DFT results

PBEsol+DMFT gives MoPd3 (I4/mmm, tetragonal) a largest lasting moment of a d shell in the paramagnet of 0.478 μB, a largest instantaneous moment of a d shell of 1.924 μB and a mass enhancement of the quasiparticles of 1.315.
PBEsol+DMFT predicts that Ni2B (P6_3/mmc, hexagonal) (on the lattice of Pt2B) has a largest lasting moment of a d shell in the paramagnet of 0.102 μB, a largest instantaneous moment of a d shell of 1.046 μB and a mass enhancement of the quasiparticles of 1.403.
PBEsol+DMFT gives BaRh2GaAs (I4mm, tetragonal) (-1% biaxial strain in the (100) plane) a largest lasting moment of a d shell in the paramagnet of 0.041 μB, a largest instantaneous moment of a d shell of 1.172 μB and a mass enhancement of the quasiparticles of 1.066.
PBEsol+DMFT predicts that NiSn (P6_3/mmc, hexagonal) has a largest lasting moment of a d shell in the paramagnet of 0.055 μB, a largest instantaneous moment of a d shell of 0.970 μB and a mass enhancement of the quasiparticles of 1.207.
PBEsol+DMFT predicts that Mo2SnS6 (P-3m1) has a largest lasting moment of a d shell in the paramagnet of 0.173 μB, a largest instantaneous moment of a d shell of 1.829 μB and a mass enhancement of the quasiparticles of 1.177.
PBEsol+DMFT predicts that fluorite-type CoSi2 (Fm-3m, cubic) has a largest lasting moment of a d shell in the paramagnet of 0.037 μB, a largest instantaneous moment of a d shell of 1.273 μB and a mass enhancement of the quasiparticles of 1.109.
PBEsol+DMFT predicts that NiZnTe (F-43m, cubic) has a largest lasting moment of a d shell in the paramagnet of 0.039 μB, a largest instantaneous moment of a d shell of 0.885 μB and a mass enhancement of the quasiparticles of 1.177.
PBEsol+DMFT predicts that Rh2PtNiAl4 (R-3m, rhombohedral) (+4.5% shear strain between [1-100] and [0001]) has a largest lasting moment of a d shell in the paramagnet of 0.107 μB, a largest instantaneous moment of a d shell of 1.100 μB and a mass enhancement of the quasiparticles of 1.148.
PBEsol+DMFT predicts that Sr2PdO3 (Immm, orthorhombic) has a largest lasting moment of a d shell in the paramagnet of 0.024 μB and a largest instantaneous moment of a d shell of 0.819 μB.
PBEsol+DMFT predicts that SrCaRu2Ge2 (P4mm, tetragonal) has a largest lasting moment of a d shell in the paramagnet of 0.022 μB, a largest instantaneous moment of a d shell of 1.412 μB and a mass enhancement of the quasiparticles of 1.083.
PBEsol+DMFT gives Ti2Pt2GeSi (R3m, rhombohedral) a largest lasting moment of a d shell in the paramagnet of 0.026 μB and a largest instantaneous moment of a d shell of 1.576 μB.
PBEsol+DMFT gives Ru2PtAl3 (Cmmm, orthorhombic) (at 4.5 GPa) a largest lasting moment of a d shell in the paramagnet of 0.000 μB, a largest instantaneous moment of a d shell of 1.347 μB and a mass enhancement of the quasiparticles of 1.083.
PBEsol+DMFT gives Mo2RhNi (Pmmm, orthorhombic) a largest lasting moment of a d shell in the paramagnet of 0.129 μB, a largest instantaneous moment of a d shell of 1.766 μB and a mass enhancement of the quasiparticles of 1.266.
PBEsol+DMFT gives LiLu2RuO6 (P2_1/c, monoclinic) a largest lasting moment of a d shell in the paramagnet of 2.317 μB and a largest instantaneous moment of a d shell of 2.638 μB.
PBEsol+DMFT gives L21 MnCo2Ge (-0.8% uniaxial strain along [111]) a largest lasting moment of a d shell in the paramagnet of 3.392 μB and a largest instantaneous moment of a d shell of 3.574 μB.
PBEsol+DMFT gives TiAu5 (Cmmm, orthorhombic) (at 20 GPa) a largest lasting moment of a d shell in the paramagnet of 0.596 μB, a largest instantaneous moment of a d shell of 1.713 μB and a mass enhancement of the quasiparticles of 1.430.
PBEsol+DMFT gives D019 Fe3Ga (P6_3/mmc, hexagonal) a largest lasting moment of a d shell in the paramagnet of 1.455 μB, a largest instantaneous moment of a d shell of 2.180 μB and a mass enhancement of the quasiparticles of 3.715.
PBEsol+DMFT predicts that Ru2ZrGe (P4/mmm, tetragonal) has a largest lasting moment of a d shell in the paramagnet of 0.067 μB, a largest instantaneous moment of a d shell of 1.457 μB and a mass enhancement of the quasiparticles of 1.128.
PBEsol+DMFT gives TiCo2Al2 (I4/mmm) a largest lasting moment of a d shell in the paramagnet of 0.666 μB, a largest instantaneous moment of a d shell of 1.663 μB and a mass enhancement of the quasiparticles of 2.120.
PBEsol+DMFT predicts that Ta5VSe4 (Cmmm, orthorhombic) has a largest lasting moment of a d shell in the paramagnet of 0.217 μB, a largest instantaneous moment of a d shell of 1.706 μB and a mass enhancement of the quasiparticles of 1.079.
PBEsol+DMFT gives NiCo3 (Pm-3m, cubic) a largest lasting moment of a d shell in the paramagnet of 0.936 μB, a largest instantaneous moment of a d shell of 1.658 μB and a mass enhancement of the quasiparticles of 2.562.
PBEsol+DMFT gives ordered W0.5Mo0.5Se2 (Cm, monoclinic) a largest lasting moment of a d shell in the paramagnet of 0.000 μB and a largest instantaneous moment of a d shell of 1.749 μB.
PBEsol+DMFT gives VCr3Ru4 (Im-3m) a largest lasting moment of a d shell in the paramagnet of 1.706 μB, a largest instantaneous moment of a d shell of 2.585 μB and a mass enhancement of the quasiparticles of 2.432.
PBEsol+DMFT predicts that CrCo3 (Pm-3m, cubic) has a largest lasting moment of a d shell in the paramagnet of 0.576 μB, a largest instantaneous moment of a d shell of 2.115 μB and a mass enhancement of the quasiparticles of 1.581.
PBEsol+DMFT gives HfRuIrAl (F-43m, cubic) a largest lasting moment of a d shell in the paramagnet of 0.000 μB and a largest instantaneous moment of a d shell of 1.405 μB.
PBEsol+DMFT gives AlCo3Ge2 (P6/mmm, hexagonal) a largest lasting moment of a d shell in the paramagnet of 0.207 μB, a largest instantaneous moment of a d shell of 1.369 μB and a mass enhancement of the quasiparticles of 1.405.
PBEsol+DMFT predicts that LaNiO4 (P-1, triclinic) (-1% uniaxial strain along [001]) has a largest lasting moment of a d shell in the paramagnet of 1.045 μB and a largest instantaneous moment of a d shell of 1.357 μB.
PBEsol+DMFT gives Nb6C2ON3 (Cm) a largest lasting moment of a d shell in the paramagnet of 0.082 μB, a largest instantaneous moment of a d shell of 1.633 μB and a mass enhancement of the quasiparticles of 1.068.
PBEsol+DMFT gives Mo2NiGa (F-43m) (on the lattice of Fe2NiGa) a largest lasting moment of a d shell in the paramagnet of 0.136 μB, a largest instantaneous moment of a d shell of 1.687 μB and a mass enhancement of the quasiparticles of 1.221.
PBEsol+DMFT gives CdCuOS (P4/nmm, tetragonal) (+0.75% biaxial strain in the (100) plane) a largest lasting moment of a d shell in the paramagnet of 0.725 μB and a largest instantaneous moment of a d shell of 0.881 μB.
PBEsol+DMFT gives ZrTiFeAl3 (R3m) a largest lasting moment of a d shell in the paramagnet of 0.941 μB, a largest instantaneous moment of a d shell of 1.950 μB and a mass enhancement of the quasiparticles of 1.509.
PBEsol+DMFT predicts that ScZrCoZn (P4mm, tetragonal) (+4.5% shear strain between [001] and [100]) has a largest lasting moment of a d shell in the paramagnet of 0.477 μB, a largest instantaneous moment of a d shell of 1.501 μB and a mass enhancement of the quasiparticles of 1.373.